beta-zirconium monosilicide (Cmcm, orthorhombic), Mn-for-Zr substitution (MnZr), 1 out of 12
functional: DFT (r2SCAN)
electronic density of states near the Fermi level (within about 0.4 eV): 0.332 states/eV per atom
spin polarization ratio near the Fermi energy: 2.41 %
net spin magnetic moment per cell: 3.451 Bohr magnetons
largest single-site spin moment (m_max): 3.814 Bohr magnetons